Simulation summary

At the r²SCAN level, a Ga atom (bonded to 4 O; 2.68 Å from the defect) at an O vacancy holding two H (charge 0; as two H on metals; the missing O was bonded to 2 Ga and 1 Zn; nearest metals Zn at 1.7 Å, Ga at 2.0 Å, Ga at 2.7 Å, Zn at 2.8 Å and Zn at 3.5 Å) in InGaZnO4 (amorphous, low density, 5.24 g/cm³) (remark: not checked against measurements; a learned potential made the glass; includes a lasting rearrangement of the glass; with the core hole its sign may differ) shows an initial-state ΔBE(Ga 1s) vs. the Ga mean in the defect-free film of 0.54 eV and an initial-state Ga 1s core-level binding energy shift relative to the same atom in the defect-free structure of 0.52 eV.